Compound; System; Functional; Remark; Result
OH-terminated α-cristobalite SiO₂(101) bearing 4.9 single Si–OH groups per square nanometer; "surface O atom (bonded to Si, and to Zr of the adsorbate; 0.4 Å below the adsorbate-free surface's top heavy atom) beside the adsorbed product of the step O-Zr(NEtMe)3* + O3 → O-Zr(NEtMe)2(NMeCHMe-OOOH)* (earlier: Zr(NEtMe)4 binds at O-H and loses NEtMe as HNEtMe), adsorbate coverage of 0.61 per nm²"; HSE06 ΔSCF on r2SCAN+rVV10 geometries; "its lab check passed, but had no case like this; the product may have lower forms"; "O 1s binding energy (referenced to the vacuum level of the adsorbate-free surface, calibrated to one measured line) 536.10 eV; O 1s binding energy shift relative to the substrate peak -1.85 eV"
hydroxyl-covered m-HfO₂(-111) with terminal OH at 2.3/nm², bridging OH at 2.3/nm² and H₂O at 2.3/nm²; "surface O atom (bonded to H and Hf, and to In of the adsorbate; level with the adsorbate-free surface's top heavy atom) beside the adsorbed product of the step O-H* + InMe3 → O-InMe2* + CH4, adsorbate coverage of 0.76 per nm²"; HSE06 ΔSCF on r2SCAN+rVV10 geometries; "its lab check passed, but had no case like this; the product may have lower forms"; "O 1s binding energy (referenced to the vacuum level of the adsorbate-free surface, calibrated to one measured line) 536.13 eV; O 1s binding energy shift relative to the substrate peak 1.40 eV"
bare (110) surface of rutile TiO₂; "surface O atom (bonded to 2 Ti, and to Zn of the adsorbate; level with the adsorbate-free surface's top heavy atom; one of 2 alike) beside the adsorbed product of the step ZnEt2 → ZnEt* + Et*, adsorbate coverage of 0.87 per nm²"; r2SCAN ΔSCF on r2SCAN+rVV10 geometries; "its lab check passed, but had no case like this; the product may have lower forms"; "O 1s binding energy (referenced to the vacuum level of the adsorbate-free surface, calibrated to one measured line) 535.59 eV; O 1s binding energy shift relative to the substrate peak -0.47 eV; O 1s initial-state shift vs. the substrate line -0.50 eV; final-state component of the O 1s CLS (referenced to the substrate line) 0.03 eV"
hydroxylated α-Al₂O₃(0001) termination with 15.3 μ-OH/nm²; "surface O atom (bonded to H and 2 Al, and to Al of the adsorbate; donating 2 H bonds to O; 0.1 Å above the adsorbate-free surface's top heavy atom) beside the adsorbed product of the step O-AlMe(OiPr)* + H2O2 → O-Al(OMe)(OiPr)* + H2O (earlier: AlMe2(OiPr) monomer binds at O-H and loses Me as CH4), adsorbate coverage of 0.73 per nm²"; HSE06 ΔSCF on r2SCAN+rVV10 geometries; "its lab check passed, but had no case like this; the product may have lower forms"; "O 1s binding energy (referenced to the vacuum level of the adsorbate-free surface, calibrated to one measured line) 536.14 eV; O 1s binding energy shift relative to the substrate peak 1.98 eV"
hydroxyl-terminated bixbyite In₂O₃(111) with 3.4 bridging OH groups per square nanometer; "surface O atom (bonded to In, and to Zr of the adsorbate; 0.6 Å above the adsorbate-free surface's top heavy atom) beside the adsorbed product of the step O-H* + ZrCp(NMe2)3 → O-Zr(C5H5)(NMe2)2* + HNMe2, adsorbate coverage of 0.56 per nm²"; HSE06 ΔSCF on r2SCAN+rVV10 geometries; "its lab check passed, but had no case like this; the product may have lower forms"; "O 1s binding energy (referenced to the vacuum level of the adsorbate-free surface, calibrated to one measured line) 534.09 eV; O 1s binding energy shift relative to the substrate peak 0.26 eV"
hydroxylated wurtzite ZnO(10-10) with 3.0 terminal OH, 3.0 bridging OH and 3.0 H₂O per nm²; "O atom (in C2H3O2; bonded to C, and to Zn of the surface) of reacted acetic acid (split into C2H3O2 (on Zn) and H (on O)), adsorbate coverage of 0.75 per nm²"; HSE06 ΔSCF on r2SCAN+rVV10 geometries; other products may be lower; "O 1s binding energy (referenced to the vacuum level of the adsorbate-free surface, calibrated to one measured line) 536.31 eV; O 1s binding energy shift relative to the substrate peak 1.36 eV"